Computed values

## NiAl2 (P-3m1), -2.4% uniaxial strain along [0001], other dimensions held
EAM (force field) results
lowest optical phonon frequency at Γ (imaginary shown as negative): 169.5 1/cm

## ordered Mg0.375Zn0.25Cd0.375Te (No. 6)
PET-OMat-S (machine-learned potential) results
lowest optical phonon frequency at Γ (imaginary shown as negative): 24.18 1/cm

## Nb2MnCoSb2 (R3m)
SevenNet-0 (machine-learned potential) results
lowest optical phonon frequency at Γ (imaginary shown as negative): 86.82 1/cm

## CsPt2S3 (No. 166)
MACE-MPA-0 (machine-learned potential) results
lowest optical phonon frequency at Γ (imaginary shown as negative): 42.92 1/cm

## SbB3N4 (No. 44)
GFN1-xTB (tight binding) results
lowest optical phonon frequency at Γ (imaginary shown as negative): -131.7 1/cm

## Ta2SiGe (Pmm2), +0.5% uniaxial strain along [010]
PET-OMAD-S (machine-learned potential) results
lowest optical phonon frequency at Γ (imaginary shown as negative): 123.3 1/cm

## RbCaInP2 (P-4m2), -1.2% biaxial strain in the (001) plane
GGA-PBEsol results
lowest optical phonon frequency at Γ (imaginary shown as negative): 48.34 1/cm

## Ca2Ti2MnO8 (No. 12), +2% equibiaxial strain in (001)
GGA-PBEsol results
lowest optical phonon frequency at Γ (imaginary shown as negative): 64.14 1/cm

## ordered Ga0.5Al0.5As0.5Sb0.5 (No. 160)
rev-vdW-DF2 results
lowest optical phonon frequency at Γ (imaginary shown as negative): 46.14 1/cm

## SrFI (P63/mmc)
GGA-PBE results
lowest optical phonon frequency at Γ (imaginary shown as negative): 48.58 1/cm

## Zr6CN5 (P-3m1)
PET-MAD-S 1.6 (machine-learned potential) results
lowest optical phonon frequency at Γ (imaginary shown as negative): 89.23 1/cm

## Hg3S2Se (No. 5)
PBE+D3 results
lowest optical phonon frequency at Γ (imaginary shown as negative): 30.33 1/cm

## cubic perovskite yttrium orthoaluminate (No. 221)
GGA-PBEsol results
lowest optical phonon frequency at Γ (imaginary shown as negative): -87.97 1/cm

## LaBO3 (Pnma), at 6 GPa
r²SCAN results
lowest optical phonon frequency at Γ (imaginary shown as negative): 109.2 1/cm

## ordered NiAl0.75In0.25 (No. 229)
GGA-PBEsol results
lowest optical phonon frequency at Γ (imaginary shown as negative): 84.88 1/cm

## β-Bi2Pd, +1.2% equibiaxial strain in (001)
PBE+D3(BJ) results
lowest optical phonon frequency at Γ (imaginary shown as negative): 43.92 1/cm

## PbGe2S3 (P-3m1)
PET-MAD-S 1.6 (machine-learned potential) results
lowest optical phonon frequency at Γ (imaginary shown as negative): -106.5 1/cm

## InCoTeSe (No. 156)
PET-OMat-S (machine-learned potential) results
lowest optical phonon frequency at Γ (imaginary shown as negative): 42.25 1/cm

## Nb4VCr2N7 (No. 12)
MACE-MPA-0 (machine-learned potential) results
lowest optical phonon frequency at Γ (imaginary shown as negative): -77.80 1/cm

## ordered W0.25Mo0.75S2 (No. 187), biaxially strained by -2.4% in the (0001) plane, cell otherwise fixed
GFN1-xTB (tight binding) results
remark: doubtful: it relaxed to a cell whose proportions differ from the given one's by over 8%
lowest optical phonon frequency at Γ (imaginary shown as negative): 16.73 1/cm

## TaW2N3 (R32)
PET-OMat-S (machine-learned potential) results
lowest optical phonon frequency at Γ (imaginary shown as negative): 156.9 1/cm

## platinum(IV) sulfide (PtS2) (No. 164), +1% equibiaxial strain in (0001)
GFN1-xTB (tight binding) results
lowest optical phonon frequency at Γ (imaginary shown as negative): -238.6 1/cm

## cadmoselite (cadmium selenide), +1.5% [11-20] uniaxial strain
Stillinger-Weber (force field) results
lowest optical phonon frequency at Γ (imaginary shown as negative): 73.32 1/cm

## MgCu5O6 (Cm)
MACE-MPA-0 (machine-learned potential) results
lowest optical phonon frequency at Γ (imaginary shown as negative): 51.54 1/cm